Simulation summary

1. Ru(cymene)(chd) adsorbed on Ru(10-15), chd: 1,3-cyclohexadiene, cymene: p-cymene: r2SCAN+rVV10//rev-vdW-DF2 (remark: the same calculation in rev-vdW-DF2 missed its lab check) chemisorption or physisorption energy (negative if bound) -6.40 eV, formation energy referenced to solid Ru and gas-phase CH4 and H2 11.47 eV
2. GeMe4 adsorbed on α-cristobalite SiO2(101) with 4.9 single silanols per nm², intact molecule, surface coverage 0.61 nm^-2: RPBE-D3//r2SCAN+rVV10 (remark: the same calculation in r2SCAN+rVV10 missed its lab check) E_slab+ads − E_slab − E_ads,free -0.43 eV
3. SiH4 on Mo(111): optB88-vdW//rev-vdW-DF2 (remark: the same calculation in rev-vdW-DF2 missed its lab check; some starts fell apart, so it may be short-lived) chemisorption or physisorption energy (negative if bound) -1.29 eV
4. adsorbed SiF4 on a hydroxylated monoclinic HfO2(-111) slab with 2.3 terminal OH, 2.3 bridging OH and 2.3 H2O per square nanometre, intact molecule, surface coverage 0.76 nm^-2: HSE06-D3//r2SCAN+rVV10 (remark: not checked against measurements; a bond of the surface opens) E_slab+ads − E_slab − E_ads,free -1.93 eV
5. SiMe3F adsorbed on Si(100)-(2×1), with one OH and one H on each dimer, and every OH on the same side of the row, intact molecule, surface coverage 0.85 nm^-2: r2SCAN+rVV10 (remark: not checked against measurements) E_slab+ads − E_slab − E_ads,free -0.44 eV
6. SnCl4 adsorbed on hydroxylated α-Al2O3(0001), with 15.3 bridging OH per nm², coverage 0.73 per nm², intact: ωB97M-V//r2SCAN+rVV10 (remark: not checked against measurements; a bond of the surface opens) E_slab+ads − E_slab − E_ads,free -1.07 eV